DFT results

Q: What does DFT-PBE give for ordered Si₀.₆₂₅Ge₀.₃₇₅ in No. 215 (+1.2% biaxial strain in the (111) plane)?
A: The mean atomic volume is 22.0 Å3/atom.